Computed values

formula	space group	theory	formation energy from the elements [eV atom⁻¹]
SrNaSCl	R3m, no. 160	PET-OMat-S (machine-learned potential)	-1.97
W3RuCN3	P-6m2, no. 187	PBEsol	-0.10
Mo3S2Se3Te	Cm	r2SCAN+D3(BJ)	-0.76
AuCaBa3	Pm-3m, no. 221	rSCAN	-0.30
Hg4CdS2Se3	R3m, no. 160	PET-OMAD-S (machine-learned potential)	-0.27
GaGe2SbSe5	P3m1, no. 156	r2SCAN+rVV10	-0.28
Hg4TeS3	P-43m, no. 215	SOGGA11	-0.18
CuPt2Mo4Nb	P-4m2, no. 115	r2SCAN+SOC	-0.13